First-principles data

DFT-PBE gives HfO2 in Pca21 (remark: doubtful: it includes the strain energy of another functional's geometry) an energy relative to the P21/c phase of 26.48 meV atom⁻¹.